First-principles data

clean Ru(0001) surface, reaction Hf(OiPr)4 → C12H27HfO4* + H* (by C-H scission; Hf(OiPr)4 = tetraisopropoxohafnium) at a full inhibitor layer of (dimethylamino)trimethylsilane (bound by SiMe3(NMe2) → SiC5H14N* + ½ H2; 1.9 per nm²), less one molecule per cell,, 1.57 nm² cell, gas at 10 Pa by transition-state theory on rev-vdW-DF2//r²SCAN+rVV10 (remark: not checked against measurements; assumes that the H is carried off; with estimated vibrations) → log10 of the site-normalised net rate (s⁻¹) at 150 °C, parallel reactions not considered 3.3, log10 of the site-normalised net rate (s⁻¹) at 250 °C, parallel reactions not considered 3.6, log10 of the site-normalised net rate (s⁻¹) at 350 °C, parallel reactions not considered 2.5
amorphous SiO₂ with 4.1 OH per 100 Å² of surface, reaction O-H* + HfCp(OMe)3 → O-Hf(C5H5)(OMe)2* + MeOH (HfCp(OMe)3 = (cyclopentadienyl)trimethoxohafnium) at a full inhibitor layer of acetic acid (bound by AcOH + OH* → C2H3O2* + H2O; 3.4 per nm²), less one molecule per cell,, 1.45 nm² cell, gas at 10 Pa by transition-state theory on optB88-vdW//r²SCAN+rVV10 (remark: not checked against measurements; one patch of a glass that a learned potential made; the slab has a lower form; with estimated vibrations) → log10 of the site-normalised net rate (s⁻¹) at 150 °C, parallel reactions not considered 4.1, log10 of the site-normalised net rate (s⁻¹) at 250 °C, parallel reactions not considered 3.2, log10 of the site-normalised net rate (s⁻¹) at 350 °C, parallel reactions not considered 2.0
amorphous Al₂O₃ with 7.2 OH per 100 Å² of surface, reaction SiMe2Cl2 → SiMe2Cl* + Cl* (SiMe2Cl2 = dichlorodimethylsilane), 1.11 nm² cell, gas at 10 Pa by transition-state theory on optB88-vdW//r²SCAN+rVV10 (remark: r2SCAN+rVV10 missed its lab check on sticking probabilities; a lower path may exist; a product has no bond to the surface, and might desorb; one patch of a glass that a learned potential made; the product can fall back, so it assumes a further step that takes 1 s; the slab has a lower form; with estimated vibrations) → log10 of the site-normalised net rate (s⁻¹) at 150 °C, parallel reactions not considered -4.4, log10 of the site-normalised net rate (s⁻¹) at 250 °C, parallel reactions not considered -3.7, log10 of the site-normalised net rate (s⁻¹) at 350 °C, parallel reactions not considered -3.3, log10 of the site-normalised net rate (s⁻¹) at 450 °C, parallel reactions not considered -3.9
a-Si₃N₄ with 4.3 NH₂/nm² and 4.3 NH/nm², reaction N-H* + Ge2H6 → N-GeH2(GeH3)* + H2, 1.16 nm² cell, gas at 10 Pa by transition-state theory on optB88-vdW//r²SCAN+rVV10 (remark: r2SCAN+rVV10 missed its lab check on sticking probabilities; its edge-sharing tetrahedra may be unusually reactive; one patch of a glass that a learned potential made; the slab has a lower form; with estimated vibrations) → log10 of the site-normalised net rate (s⁻¹) at 150 °C, parallel reactions not considered -14.6, log10 of the site-normalised net rate (s⁻¹) at 250 °C, parallel reactions not considered -11.7, log10 of the site-normalised net rate (s⁻¹) at 350 °C, parallel reactions not considered -9.6, log10 of the site-normalised net rate (s⁻¹) at 450 °C, parallel reactions not considered -8.1
clean W(110) surface, reaction MoO2Cl2 → MoOCl2* + O* at a full inhibitor layer of acetylacetone (enol) (bound by Hacac → C5H7O2* + ½ H2; 2.7 per nm²), 1.48 nm² cell, gas at 10 Pa by transition-state theory on optB88-vdW//r²SCAN+rVV10 (remark: not checked against measurements; from a constrained structure, not a true saddle; the rate leaves out the wait in a deeper state, so may be far too fast; the top may be a constrained point on the way into the layer; with estimated vibrations) → log10 of the site-normalised net rate (s⁻¹) at 250 °C, parallel reactions not considered 0.0, log10 of the site-normalised net rate (s⁻¹) at 400 °C, parallel reactions not considered -0.1, log10 of the site-normalised net rate (s⁻¹) at 550 °C, parallel reactions not considered -0.2
amorphous HfO₂ with 6.7 OH per 100 Å² of surface, reaction O-H* + HfCl4 → O-HfCl3* + HCl at a full inhibitor layer of ethanol (bound by EtOH + OH* → C2H5O* + H2O; 5.9 per nm²), less one molecule per cell,, 1.19 nm² cell, gas at 10 Pa by transition-state theory on r²SCAN+rVV10 (remark: not checked against measurements; one patch of a glass that a learned potential made; with estimated vibrations) → log10 of the site-normalised net rate (s⁻¹) at 150 °C, parallel reactions not considered -6.0, log10 of the site-normalised net rate (s⁻¹) at 250 °C, parallel reactions not considered -5.1, log10 of the site-normalised net rate (s⁻¹) at 350 °C, parallel reactions not considered -4.5